First-principles data

HSE06 hybrid DFT run on triclinic Ag3NiCo3Ru (P1), ordered, space group P1, 40% unlike pairs finished: calculated bandgap = 0.00 eV
SevenNet-l3i5 (machine-learned potential) run on hexagonal Ga3Ag2Ba (P6/mmm) finished: B0 = 46 GPa
HSE06+D3 run on rhombohedral SbN9 (R-3), at 0.5 GPa finished: lowest photon energy hν with α ≥ 10 μm⁻¹ = 4.813 eV, reflectance at 589 nm = 12.18 %, refractive index n (λ = 589 nm) = 2.072, extinction coefficient at 589 nm = 0.000, refractive index n (λ = 193 nm) = 1.807, extinction coefficient at 193 nm = 1.103
GGA-PBEsol run on cubic Co4MnTi (F-43m), +3% biaxial strain parallel to (001), zero out-of-plane strain finished: density of electronic states g(E) within roughly 0.2 eV on either side of the Fermi level = 1.109 states/eV per atom, degree of spin polarisation around EF = -58.44 %, maximum spin magnetic moment on a single atom = 3.431 Bohr magnetons, E_MAE (easy axis > 0) = 0.033 meV atom⁻¹, Ku = 0.429 MJ/m³, mL (most magnetic element) = 0.025 Bohr magnetons
HSE06 hybrid DFT run on orthorhombic HgSn2PbSe4 (Imma), ordered, space group Imma, 62% unlike pairs (remark: doubtful: it includes the strain energy of another functional's geometry) finished: E_form = -0.36 eV/atom
GGA-PBEsol run on trigonal Gd2CN2O2 (P-3m1) finished: directionally averaged hole effective mass (harmonic mean) = 2.575 m₀, maximum spin magnetic moment on a single atom = 6.849 Bohr magnetons
PET-MAD-S 1.6 (machine-learned potential) run on tetragonal Bi2AgPd9 (P4/mmm) (remark: without LO-TO splitting) finished: maximum zone-center phonon frequency (no LO-TO splitting) = 187 1/cm
GW (G0W0 from HSE06) run on monoclinic SnHg2SiP4 (C2) finished: calculated bandgap = 1.24 eV